First-principles data

Calculations on Fe<sub>2</sub>MgSiO<sub>6</sub> (P-1) with GGA-PBE yield a density of 4.01 g/cc, an E<sub>compound</sub> − E<sub>competing</sub> phases of 42 meV per atom and a cohesive energy E<sub>c</sub> of 5.46 eV/atom.